First-principles data

SrMg2Ag4 [I4/mmm]; r2SCAN+rVV10; formation energy per atom: -0.22 eV per atom